Computed values

Compound	Symmetry	lab value	Functional	Remark	Result
Cd4SeS2Te	Pm	-	DFT-PBE	-	density 5.084 g/cm³; mean distance to the nearest neighbour 2.621 Å; lattice constant a 7.548 Å; lattice constant b 4.364 Å; lattice constant c 7.569 Å; β of the conventional cell 109.3 °
Si₇Ge	Cm	-	DFT (r2SCAN)	-	density 2.740 g/cm³; mean distance to the nearest neighbour 2.355 Å; lattice constant a 14.37 Å; lattice constant b 3.847 Å; lattice constant c 6.662 Å; β of the conventional cell 117.6 °
Ag₈OF₃	P-3m1	-	DFT (r2SCAN)	-	density 8.813 g/cm³; mean distance to the nearest neighbour 2.384 Å; lattice constant a 6.095 Å; lattice constant c 5.481 Å; mean distance from F to its 6 nearest neighbours 2.434 Å; mean distance from O to its 6 nearest neighbours 2.345 Å
Mg₃ZnS₄	Cmmm	-	DFT-PBEsol	-	density 3.256 g/cm³; mean distance to the nearest neighbour 2.556 Å; lattice constant a 7.264 Å; lattice constant b 10.30 Å; lattice constant c 3.635 Å; mean distance from S to its 6 nearest neighbours 2.571 Å
Al3GaNAs3	Cm	-	DFT-PBE	-	density 4.136 g/cm³; mean distance to the nearest neighbour 2.162 Å; lattice constant a 7.672 Å; lattice constant b 7.661 Å; lattice constant c 6.551 Å; β of the conventional cell 125.7 °
HfGeSi4N8	R3m	-	DFT (LDA)	-	density 6.082 g/cm³; mean distance to the nearest neighbour 1.852 Å; lattice constant a 5.656 Å; lattice constant c 14.06 Å; mean distance from Ge to its 4 nearest neighbours 1.876 Å; mean distance from Hf to its 4 nearest neighbours 2.063 Å
In₂GaAlAsP₃	Cm	-	DFT-PBEsol	-	density 4.400 g/cm³; mean distance to the nearest neighbour 2.417 Å; lattice constant a 13.39 Å; lattice constant b 4.041 Å; lattice constant c 6.997 Å; β of the conventional cell 99.84 °
KNaZn2F6	Fm-3m	-	DFT-PBE	-	density 3.707 g/cm³; mean distance to the nearest neighbour 2.218 Å; lattice constant a 8.193 Å; mean distance from K to its 12 nearest neighbours 2.897 Å; mean distance from Na to its 12 nearest neighbours 2.897 Å
InAlGa₂PAs₃	Pm	-	DFT-PBEsol	-	density 4.778 g/cm³; mean distance to the nearest neighbour 2.434 Å; lattice constant a 5.704 Å; lattice constant b 4.037 Å; lattice constant c 8.105 Å; β of the conventional cell 90.04 °
In₂GaAlSb₂As₂	Pmm2	-	DFT (LDA)	-	density 5.380 g/cm³; mean distance to the nearest neighbour 2.558 Å; lattice constant a 4.257 Å; lattice constant b 8.609 Å; lattice constant c 6.061 Å; mean distance from Sb to its 4 nearest neighbours 2.688 Å
Fe₂Co₂PdPtMn₂	R3m	-	DFT-PBE	-	density 9.935 g/cm³; mean distance to the nearest neighbour 2.520 Å; lattice constant a 2.751 Å; lattice constant c 49.05 Å; mean distance from Mn to its 12 nearest neighbours 2.687 Å
MgZnGe₂O₄	Pm	-	DFT-PBEsol	-	density 4.473 g/cm³; mean distance to the nearest neighbour 1.910 Å; lattice constant a 5.246 Å; lattice constant b 3.140 Å; β of the conventional cell 91.64 °; mean distance from Mg to its 3 nearest neighbours 1.914 Å
NbVO₄	F222	-	DFT (LDA)	-	density 4.953 g/cm³; mean distance to the nearest neighbour 1.955 Å; mean distance from Nb to its 6 nearest neighbours 1.972 Å; mean distance from V to its 6 nearest neighbours 1.963 Å
Hg₄TeSe₃	P-43m	-	DFT-PBEsol	-	density 7.979 g/cm³; mean distance to the nearest neighbour 2.689 Å; lattice constant a 6.239 Å; mean distance from Te to its 4 nearest neighbours 2.780 Å; mean distance from Se to its 4 nearest neighbours 2.676 Å
Cd2Zn2TeSe3	R3m	-	DFT-PBEsol	-	density 5.603 g/cm³; mean distance to the nearest neighbour 2.514 Å; lattice constant a 4.226 Å; lattice constant c 41.40 Å; mean distance from Se to its 4 nearest neighbours 2.568 Å; mean distance from Te to its 4 nearest neighbours 2.652 Å
Sr₂Fe₄P₃Br₃	Amm2	-	DFT-PBEsol	-	density 4.840 g/cm³; mean distance to the nearest neighbour 2.435 Å; lattice constant a 5.084 Å; lattice constant b 7.647 Å; lattice constant c 12.91 Å; mean distance from Sr to its 12 nearest neighbours 3.333 Å
Co₂Ir₂C	P4/mmm	-	DFT-PBE	-	density 14.33 g/cm³; mean distance to the nearest neighbour 2.108 Å; lattice constant a 3.877 Å; lattice constant c 3.965 Å; mean distance from Co to its 2 nearest neighbours 1.939 Å; mean distance from Ir to its 2 nearest neighbours 2.362 Å
MgCdZn₆O₈	Cm	-	DFT-PBEsol	-	density 5.522 g/cm³; mean distance to the nearest neighbour 1.982 Å; lattice constant a 10.56 Å; lattice constant b 6.568 Å; lattice constant c 7.751 Å; β of the conventional cell 132.7 °
Cs₂TlGaCl₃F₃	R3m	-	DFT-PBE	-	density 4.400 g/cm³; mean distance to the nearest neighbour 2.610 Å; lattice constant a 7.182 Å; lattice constant c 17.82 Å; mean distance from Tl to its 3 nearest neighbours 2.265 Å; mean distance from Ga to its 3 nearest neighbours 2.454 Å
Zr₃S₂Se₂Te₂	C2	-	r2SCAN+D3(BJ)	-	density 5.097 g/cm³; mean distance to the nearest neighbour 2.659 Å; lattice constant a 6.608 Å; lattice constant b 11.44 Å; lattice constant c 6.484 Å; β of the conventional cell 93.31 °
ScGaO₃	Cm	-	DFT-PBEsol	-	density 4.830 g/cm³; mean distance to the nearest neighbour 1.944 Å; lattice constant a 11.78 Å; lattice constant b 3.090 Å; lattice constant c 6.418 Å; β of the conventional cell 106.7 °
CdZnSeS	I212121	-	DFT-PBE	-	density 4.853 g/cm³; mean distance to the nearest neighbour 2.458 Å; lattice constant a 5.792 Å; lattice constant b 5.803 Å; lattice constant c 11.76 Å; mean distance from S to its 4 nearest neighbours 2.473 Å
In2SbAs	P-4m2	-	DFT-PBE	-	density 5.362 g/cm³; mean distance to the nearest neighbour 2.749 Å; mean distance from Sb to its 4 nearest neighbours 2.840 Å; mean distance from As to its 4 nearest neighbours 2.718 Å
VFe₂CoN	Pmmm	-	DFT-PBEsol	doubtful	density 7.588 g/cm³; mean distance to the nearest neighbour 2.000 Å; mean distance from Fe to its 2 nearest neighbours 2.223 Å; mean distance from Co to its 2 nearest neighbours 1.819 Å
AlInGa2Sb4	Cm	-	DFT-PBEsol	-	density 5.275 g/cm³; mean distance to the nearest neighbour 2.671 Å; lattice constant a 14.47 Å; lattice constant b 8.766 Å; lattice constant c 10.51 Å; β of the conventional cell 133.5 °
zirconium silicate	C2	ZrSiO4 (zircon, I41/amd): density 4.7 g/cm³ (mineral)	DFT-PBEsol	-	density 3.113 g/cm³; mean distance to the nearest neighbour 1.770 Å; lattice constant a 9.653 Å; lattice constant b 4.176 Å; lattice constant c 9.739 Å; β of the conventional cell 94.98 °
Tl₄Ga₄SeSTe₆	Amm2	-	DFT-PBE	-	density 6.596 g/cm³; mean distance to the nearest neighbour 2.757 Å; lattice constant a 6.804 Å; lattice constant b 11.95 Å; lattice constant c 12.22 Å; mean distance from Se to its 2 nearest neighbours 2.476 Å
tin disulfide	Pbcn	SnS2 (α): density 4.5 g/cm³	DFT-PBE	-	density 4.367 g/cm³; mean distance to the nearest neighbour 2.555 Å; lattice constant a 5.930 Å; lattice constant b 7.288 Å; lattice constant c 6.434 Å; mean distance from S to its 3 nearest neighbours 2.604 Å
GeSiO₄	I4₁md	-	DFT (r2SCAN)	-	density 5.324 g/cm³; mean distance to the nearest neighbour 1.785 Å; lattice constant a 6.082 Å; lattice constant c 5.556 Å; mean distance from Ge to its 6 nearest neighbours 1.872 Å
LiSr₃AsO₆	R-3c	-	DFT-PBEsol	-	density 5.139 g/cm³; mean distance to the nearest neighbour 2.072 Å; lattice constant a 9.507 Å; lattice constant c 10.92 Å; mean distance from As to its 6 nearest neighbours 1.878 Å
HfMoFe₄	P6₃mc	-	DFT-PBEsol	doubtful	density 11.07 g/cm³; mean distance to the nearest neighbour 2.459 Å; lattice constant a 4.705 Å; lattice constant c 7.790 Å; mean distance from Mo to its 16 nearest neighbours 2.801 Å
NbPO5	P4/nmm	-	DFT-PBEsol	-	density 4.016 g/cm³; mean distance to the nearest neighbour 1.603 Å; lattice constant a 6.445 Å; lattice constant c 4.060 Å; mean distance from Nb to its 6 nearest neighbours 1.997 Å